the aqueous equilibrium C4H7NO4 ⇌ C4H6NO4⁻ + H⁺, ligand, in any protonation state: iminodiacetate by r2SCAN-D4/SMD//B3LYP-D4 with 12 explicit outer waters (remark: the method's mean absolute error on like measurements is 2.0 log units) -> pKa at 25 °C 3.4
subsurface interstitial N under the W(110) surface, 1.8 N atoms/nm², most stable site 2.15 to 4.3 Å deep by rev-vdW-DF2 (remark: this method missed its lab check on pure metals) -> absorption energy (N taken from gaseous NH3 minus 3/2 H2, negative if exothermic) 1.96 eV, energy relative to N on the surface 3.09 eV
low-density a-InGaZnO4 (ρ = 5.24 g/cm³), O atom (bonded to 1 In, 2 Ga and 1 Zn; 3.13 Å from the defect) at interstitial H (charge -1; as a hydroxyl; nearest metals Zn at 2.3 Å, Zn at 2.6 Å, In at 2.9 Å, In at 3.0 Å and In at 3.3 Å) by LAK on r2SCAN geometries (remark: such values missed their lab check; a learned potential made the glass; metals trap two of the electrons, and in HSE06 such forms are almost never as stable as charge +1) -> quadrupole coupling C_Q of ¹⁷O 1.14 MHz
hexagonal La2O3 [P-3m1], point defect Cu_La, in its lowest form at each charge by hybrid DFT (HSE06) (remark: not checked against measurements) -> change in formation energy at a hydrostatic volume change of -1.5% (charge 0) -52 meV, change in formation energy at a hydrostatic volume change of +1.5% (charge 0) 32 meV, change in formation energy at -2% biaxial strain in the (001) plane (charge 0) 35 meV, change in formation energy at +2% biaxial strain in the (001) plane (charge 0) -147 meV, change in formation energy at -1% strain under uniaxial stress along [100] in the most favourable orientation (charge 0) -14 meV, change in formation energy at +1% strain under uniaxial stress along [100] in the most favourable orientation (charge 0) -41 meV
Cu3Sn [P63/mmc], r2SCAN structure by HSE06 + Boltzmann transport with a constant mean free path (remark: not checked against measurements) -> transverse orbital magnetoresistance Δρ/ρ (averaged over three axes, with field times mean free path at 100 T nm) 2.9 %, transverse orbital magnetoresistance Δρ/ρ (averaged over three axes, with field times mean free path at 1000 T nm) 54 %, longitudinal orbital magnetoresistance Δρ/ρ (averaged over three axes, with field times mean free path at 100 T nm) 1.4 %, longitudinal orbital magnetoresistance Δρ/ρ (averaged over three axes, with field times mean free path at 1000 T nm) 27 %
As2Se3 [C2/m], point defect Na_i by r2SCAN+rVV10 with HSE06 band edges (remark: a lower state may be missing; this method missed its lab check) -> highest stable charge 1 e, lowest stable charge 0.00 e
gaseous SbO2Cl⁺, doublet, cation of: chlorodioxoantimony by ωB97X-D3(BJ) -> harmonic wavenumber (mode 1 of 6 in ascending order) 139 cm-1, harmonic wavenumber (mode 2 of 6 in ascending order) 142 cm-1, harmonic wavenumber (mode 3 of 6 in ascending order) 164 cm-1, harmonic wavenumber (mode 4 of 6 in ascending order) 461 cm-1, harmonic wavenumber (mode 5 of 6 in ascending order) 688 cm-1, harmonic wavenumber (mode 6 of 6 in ascending order) 930 cm-1
amorphous 1:3:2 indium-gallium-zinc oxide, O atom (bonded to 2 In and 2 Ga; 3.36 Å from the defect) at an O vacancy (charge +2; the missing O was bonded to 3 Ga; nearest metals Ga at 1.9 Å, Ga at 1.9 Å, Ga at 2.4 Å, Zn at 2.7 Å and Zn at 3.1 Å) by LAK on r2SCAN geometries (remark: such values missed their lab check; a learned potential made the glass) -> quadrupole coupling C_Q of ¹⁷O 2.26 MHz
clean Ru(0001), bis(cyclopentadienyl)ruthenium adsorbed on a full inhibitor layer of bis(dimethylamino)dimethylsilane (bound by SiMe2(NMe2)2 → SiC6H17N2* + ½ H2; 1.9 per nm²), 1.57 nm² cell, gas at 10 Pa by transition-state theory on optB88-vdW//r2SCAN+rVV10 (remark: not checked against measurements; with estimated vibrations) -> log10 of the equilibrium fractional coverage by the intact molecule, ignoring reactions (250 °C) -4.7
gas-phase dissociation MgH(NHMe)⁺ → MgH + NHMe⁺ (rearranged) by ωB97M-V//ωB97X-D3(BJ) (remark: not checked against measurements) -> dissociation energy at 0 K 1.46 eV
the gas-phase reaction SiH3OCH(CH2N(CH3)2)(CH3) → SiH3OC(CH2)(CH3) + HN(CH3)2 by RPBE//PBE0-D3(BJ) (remark: not checked against measurements) -> reaction enthalpy at 298 K 10.1 kJ/mol
Hf0.5Zr0.5O2, polar orthorhombic phase (Pca21), stress-free, one quasi-random Hf16Zr16O64 cell, uniform polarization reversal with oxygen crossing the cation planes, through Pbcm by DFT (LDA) (remark: not checked against measurements) -> switching barrier 148.3 meV per formula unit, spontaneous polarization (half the charge switched along c) 66.7 μC/cm²